Task: estimate the DFT-r2SCAN result for cubic PtAl2 (Fm-3m, No. 225) (CaF2-type lattice under a superposed hydrostatic pressure of 4 GPa, sheared in the (001) plane in the [110] direction, other stresses relaxed, referenced to the compressed state) (remark: past the first instability in r2SCAN).
Answer: strain enthalpy (at 31.5% shear strain) 199.5 meV/atom and strain enthalpy (at 35% shear strain) 243.1 meV/atom